DFT results

crystal, space group, case, functional, work function [eV]
ScIn₂GaN₄ (scandium indium gallium nitride), R3̄m, "(112̄0) face, 6.4 Å slab", DFT (LDA), 5.01